Calculations on a Zn atom (bonded to 4 O; 2.83 Å from the defect) at interstitial H (charge -1; as a hydroxyl; nearest metals Ga at 2.5 Å, In at 2.6 Å, Zn at 2.8 Å, Zn at 2.9 Å and In at 3.1 Å) in amorphous InGaZnO4 with HSE06 on r2SCAN geometries (remark: such values missed their lab check; a learned potential made the glass; it may ionize in a larger cell; metals trap two of the electrons, and in HSE06 such forms are almost never as stable as charge +1) yield a quadrupole coupling C_Q of ⁶⁷Zn of 19.0 MHz.